crystal, symmetry, system, method, remark, result
amorphous SiO2 with a surface OH density of 4.1 nm⁻², -, "band of the Si-O stretch of O bonded to Hf and Si (one mode per cell) at the reacting site before the step O-H* + O-Hf(OH)3* → (O)2Hf(OH)2* + H2O (earlier: HfCl4 binds at O-H and loses Cl as HCl, then H2O replaces the grafted group's Cl with OH, releasing HCl (three times)), simulation cell of 1.5 nm²", rev-vdW-DF2, "not checked against measurements; one small patch, and a learned potential made the glass", IIR per cell (E ⊥ surface) 260 km/mol
Y2Si2O7 with an amorphous structure, -, one H2O molecule, transition-state theory on r2SCAN on r2SCAN+rVV10 geometries, "not checked against measurements; a learned potential made the glass; may hold only below about 10^-6 Pa; for the intact gas, which may also react with the glass; uncertain by an order of magnitude or more; a real film may be far more permeable; in some cells the gas reacts beyond the saddle, or a lower path may be missing, or what the saddle joins is unconfirmed, or the barrier is only a lower bound for its path, or one of the path's saddles is unconfirmed, so the barrier may be too low, or the top is approximate, as no saddle converged", "log10 permeability in mol/(m s Pa) at 25 °C (dilute-gas limit, median of 5 cells) -42.4"
non-crystalline In–Ga–Zn oxide with [In]:[Ga]:[Zn] = 1:1:4, -, "O atom (bonded to 4 Zn; 2.98 Å from the defect) at interstitial H (charge +1; as a hydroxyl; nearest metals Zn at 2.4 Å, Ga at 2.4 Å, Zn at 2.6 Å, In at 2.7 Å and Ga at 2.8 Å)", LAK on r2SCAN geometries, such values missed their lab check; a learned potential made the glass; includes a lasting rearrangement of the glass, ¹⁷O C_Q 1.84 MHz
the reaction Ru(acac)2(CO)2* → Ru(CH3C(O)CHC(CH2)O)(acac)(CO)2* + H* on Ru(10-15) precovered with 5.9 O per nm², -, "1.69 nm² cell, acac: acetylacetonate", optB88-vdW//rev-vdW-DF2, "the same calculation in rev-vdW-DF2 missed its lab check on clean surfaces' barriers; the layer rearranges into a higher form than its reference, and a lower one may exist; the search may have missed a lower arrangement of the layer", activation energy (Ea) relative to the adsorbed reactant state 1.09 eV; transition-state energy relative to the gas-phase reactant -1.06 eV
Ir, "Fm-3m, cubic", "suspended (110)-oriented film, 0.68 nm in thickness,, 5-layer slab at 300 K, current in the [1-10] direction, from site projections within atomic spheres", r²SCAN, "magnetic here, unlike the bulk, perhaps spuriously; functionals differ widely on its moments", "proportion of the total ballistic conductance G_bal in atomic plane 4, counting from the top 19.3 %; proportion of the total ballistic conductance G_bal in atomic plane 5, counting from the top 22.5 %"
product complex for the gas-phase protonolysis reaction Rh(CH2CHCH2)(CO)2 + CH3CH2OH → Rh(CH3CH2O)(CO)2 + CH3CHCH2, -, spin multiplicity 1, r2SCAN-D4//ωB97X-D3(BJ), not checked against measurements, enthalpy at 298 K with respect to the infinitely separated reactants -13.7 kJ mol⁻¹
interstitial H in amorphous Sn-Zn oxide (Sn:Zn = 1:1), -, "charge -1, with H bonded to Sn at 1.73 Å, Zn at 2.09 Å, and 2.25 Å from the nearest O", r²SCAN, a learned potential made the glass; this method's wavenumbers just missed their lab check, highest harmonic vibrational frequency of H 1694 cm^-1; QTAIM charge of H -0.35 e
GaAlSb2, P-4m2, "Ir on Al's site, an ordered alloy", DD-RSH-CAM, a lower state may be missing, photoluminescence linewidth at room temperature for recombination of a valence-band hole with the defect in charge state -1 0.20 eV
N dangling bond (back-bonded to two Si) near the SiO2/Si3N4 interface, -, "6.6 Å into the amorphous Si3N4 from interface 2, total charge 0, reaction: N-H → bare N + H on a nearby anion", r²SCAN, one path at one site in one model; only H's modes are counted; not checked against measurements, "change in forward barrier height due to zero-point energy, for hydrogen -0.123 eV; zero-point energy of the transition state minus that of the reactant state, with deuterium -0.087 eV; ΔZPE‡_rev (H) -0.137 eV; ΔE_ZPE,rev (D) -0.097 eV; zero-point energy correction to the reaction energy, with hydrogen 0.014 eV; ΔE_ZPE (reaction, D) 0.010 eV"
gaseous MnH(CO)3, -, name: tricarbonylhydridomanganese, binary-encounter-Bethe (BEB) theory on G0W0 levels//ωB97X-D3(BJ), not checked against measurements; a ground state's spin is unsure, total electron ionization (EI) cross-section maximum 13.8 Å²; electron impact energy at maximum σ_ion 94 eV
β-Ga2O3, C2/m, "Ca on Ga's site next to Fe on Ga's site, charge +1, spin 3/2, on the Ga site with 6 O at a mean 2.00 Å and the Ga site with 6 O at a mean 2.00 Å, about C1 symmetry", HSE, the ground state is unsure, total spin-up minus spin-down population of the Ca atoms 0.00 electrons; total spin-up minus spin-down population of the Fe atoms 2.81 electrons; total spin-up minus spin-down population of the Ga atoms 0.03 electrons; total spin-up minus spin-down population of the O atoms 0.16 electrons
perovskite SrTiO3 with 2 Ba for Sr and 2 Hf for Ti in 8 formula units, -, "one quasi-random cell, stress-free, space group Cc", r2SCAN+rVV10, not checked against measurements, fraction of O character at the top of the valence band 0.98; Ti contribution to the conduction band minimum 0.88; O contribution to the conduction band minimum 0.09
Hf(CH3)2(NH3)Cp2 adsorbed on Hf/N-terminated HfN(100), -, -, rev-vdW-DF2, "this method missed its lab check; an adsorbate's ring lies on the surface, and has nearly left its metal", "E_form using solid Hf and CH4, NH3 and H2 gases as references 8.23 eV"
reaction MoO2Br2(g) + 5 Si2Cl6(g) + 2 H2(g) → MoSi2(s) + 1/2 SiBr4(g) + 15/2 SiCl4(g) + 2 H2O(g), -, -, RPBE//rev-vdW-DF2, "this method missed its lab check, putting depositions too far uphill", "ΔEel for the reaction -2.40 eV; free energy change of the reaction at 200 °C, 1 bar of each gas -3.09 eV; free energy change of the reaction at 300 °C, 1 bar of each gas -3.26 eV; free energy change of the reaction at 400 °C, 1 bar of each gas -3.43 eV"
WO(CH3)Cl3* + H* -> WOCl3* + CH4* on W (110), -, -, r2SCAN+rVV10//rev-vdW-DF2, "the same calculation in rev-vdW-DF2 missed its lab check; the barrier may be far too high, as the path may not begin at the reactant's lowest pose", E_act vs. separately adsorbed reactants 1.41 eV
CH on Si-terminated Mo3Si(110) with 11.8 N atoms per nm² preadsorbed, -, A = 1.35 nm², r2SCAN+rVV10//rev-vdW-DF2, "the same calculation in rev-vdW-DF2 missed its lab check on clean surfaces; the surface itself rearranges; the layer rearranges into a higher form than its reference, and a lower one may exist; the layer has a lower arrangement that the search missed; may include a further rebuilding of the surface", formation energy relative to CH4(g) and H2(g) 0.58 eV; ΔE_ads relative to the clean surface (positive = weaker adsorption) -0.89 eV